DFT results

Crystal & Space group & Functional & Remark & Result \\
\hline
CaCu5AlGa & Cmcm & DFT-r2SCAN & - & ΔE$_{f}$ -0.04 eV/atom \\
GeSe$_{2}$Sn & Pmc2$_{1}$, no. 26 & DFT-HSE06 & doubtful: it includes the strain energy of another functional's geometry & ΔE relative to the P21/c configuration 2.756 meV per atom \\